First-principles data

At the hybrid DFT (HSE06) level, the (110) face of orthorhombic Rb2MnTe2 (space group Ibam) (outermost layer Rb, subsurface Te, from the bulk band edges) shows an EA of 0.4 eV.